Simulation summary

Q: What does DFT (r2SCAN) give for the bismuth indium sulfide Bi3In5S12 in C2/m?
A: The polaron-renormalised hole mass is 2.4 mₑ.

Q: What does r2SCAN+rVV10 give for the Ca-Pt-Bi compound Ca2PtBi in P4/mmm?
A: The platinum electric field gradient (Vzz) is 10.1 ×10²¹ V/m² and the EFG asymmetry parameter η at the Pt site is 0.00.

Task: estimate the vdW-DF-cx result for YAB (yttrium aluminium borate) in R32.
Answer: elastic constant C66 96.1 GPa

Q: What does DFT (r2SCAN) give for the Ti-Rh-Pt compound TiRhPt2 in P4/mmm?
A: The platinum electric field gradient (Vzz) is -6.00 ×10²¹ V/m² and the EFG asymmetry parameter η at the Pt site is 0.33.

Task: estimate the r2SCAN + SOC result for electrons in Hg5Te4S in R3m (remark: The undoped crystal's own electrons and holes change the coefficient by 10 μV/K or more up to 10¹⁹ per cm³ at 300 K, up to 10²⁰ at 600 K and up to 10²⁰ at 900 K, and the second set's often at heavier doping and lower temperature too. Those values hang on the gap, and on giving electrons and holes the same relaxation time. r2SCAN usually makes a gap too narrow).
Answer: 300 K Seebeck coefficient when doped to 1e+18 carriers per cubic centimeter -4 uV/K

Q: What does DFT (r2SCAN) give for the Ni-Ir compound NiIr in Pnma?
A: The iridium electric field gradient (Vzz) is 2.69 ×10²¹ V/m² and the EFG asymmetry parameter η at the Ir site is 0.61.

Q: What does HSE06 + SOC give for the barium calcium bismuth selenide Ba2Ca2Bi2Se in I4/mmm?
A: The undoped a-axis Seebeck coefficient at 600 K is -4 uV/K and the undoped a-axis Seebeck coefficient at 900 K is -7 uV/K.

Task: estimate the r2SCAN+rVV10 with HSE06 band edges result for Ni(001) on LaScO3(010) (orthorhombic perovskite structure).
Answer: electron barrier height 2.93 eV

Q: What does DFT (r2SCAN) give for the Zr-Ir-Au compound Zr3Ir2Au3 in P-62m?
A: The Ir NQCC (absolute value) is 501 MHz, the highest Ir NQR frequency is 251 MHz, the gold electric field gradient (Vzz) is 27.1 ×10²¹ V/m², the EFG asymmetry parameter η at the Au site is 0.12, the Au NQCC (absolute value) is 358 MHz and the highest Au NQR frequency is 180 MHz.

Experimentally, EuCd2Sb2 (P-3m1) has a Curie-Weiss temperature of 3 K (single crystal, dc susceptibility).
Q: What does r2SCAN+U give for the europium cadmium antimonide EuCd2Sb2 in P-3m1?
A: The paramagnetic Curie temperature θp is -0.090 K.

Q: What does r2SCAN with HSE06 band edges give for Fe on Ga's site in GaAl2N3 in Cc?
A: The trap level Et − Ev (+2/+1) is 0.37 eV.

Task: estimate the DFT (r2SCAN) result for the scandium osmium carbide Sc3OsC3 in Cmcm.
Answer: osmium electric field gradient (Vzz) -42.3 ×10²¹ V/m², EFG asymmetry parameter η at the Os site 0.45, Os NQCC (absolute value) 880 MHz and highest Os NQR frequency 454 MHz

Q: What does r2SCAN+rVV10 give for SnCdSbP in I2_12_12_1?
A: The u_rms(Sb) along a at 298 K is 0.116 Å, the RMS atomic displacement (Sb, b axis, 298 K) is 0.117 Å, the Sb c-axis RMS displacement at 298 K is 0.110 Å, the u_rms(P) along a at 298 K is 0.110 Å, the RMS atomic displacement (P, b axis, 298 K) is 0.108 Å and the P c-axis RMS displacement at 298 K is 0.117 Å.

Q: What does r2SCAN + SOC give for TiNi6Al in P4/mmm?
A: The MAE density is -0.0067 MJ/m³ and the magnetic anisotropy energy (MAE) is -0.0007 meV per magnetic atom.

Task: estimate the r2SCAN with HSE06 band edges result for a F antisite on the O site in yttrium oxide fluoride in Pnma (Δμ at the growth limit of lowest defect ΔHf) (remark: further charges may be stable).
Answer: formation energy (EF = Eg/2) -1.16 eV

Task: estimate the r2SCAN with HSE06 band edges result for a W-site vacancy in strontium tungsten nitride Sr3WN4 in Pmn2_1 (Δμ at the growth limit of lowest defect ΔHf).
Answer: formation energy at the VBM for charge state +2 1.71 eV

Q: What does r2SCAN with HSE06 band edges give for a Ge antisite on the B site in LBGO stillwellite in P3_1 (remark: further charges may be stable)?
A: The ZPL (h⁺ capture at q = -1) is 3.44 eV.

Task: estimate the r2SCAN+rVV10 result for I41md NbAs(001) on P-421c Pd4S(001) (remark: the work of separation and contact potential missed their lab checks).
Answer: separation work 2.39 J/m^2 and contact potential across the interface -0.31 eV

Task: estimate the r2SCAN with HSE06 band edges result for a Mn-for-In substitution in indium aluminum nitride InAlN2 in Pna2_1 (in equilibrium with the host's decomposition products).
Answer: formation energy (EF = Eg/2) 1.30 eV

Task: estimate the DFT (r2SCAN) result for the Tl/InGaAs2(110) interface.
Answer: specific interfacial energy 0.45 J/m^2

Task: estimate the r2SCAN with HSE06 band edges result for a Nb-for-Ti substitution in Ti3GeO8 in C222 (4k position, fractional coordinates 0.25, 0.25, 0.75, growth optimized for forming this defect) (remark: further charges may be stable).
Answer: formation energy (EF = Eg/2) -1.16 eV

Q: What does r2SCAN + SOC give for the strontium gold rhodium oxide Sr2AuRhO6 in C2/m?
A: The MAE density is 1.45 MJ/m³ and the magnetic anisotropy energy (MAE) is 1.2 meV per magnetic atom.

Task: estimate the hybrid DFT (HSE06) result for Ca on La's site next to Mg on Al's site in rhombohedral LaAlO3 in R-3c (remark: the host may rearrange around Ca_La–Mg_Al(+2); the host may rearrange around Ca_La–Mg_Al(+1); a level of Ca_La–Mg_Al may be missing).
Answer: trap level Et − Ev (+2/+1) 0.16 eV and trap depth Ec − Et (+2/+1) 5.30 eV

In experiments on PbCrO4 (P21/c), the band gap is 2.3 eV.
Q: What does G0W0 from r2SCAN give for crocoite (lead(II) chromate) (geometry optimized with r2SCAN)?
A: The computed electronic band gap is 3.25 eV.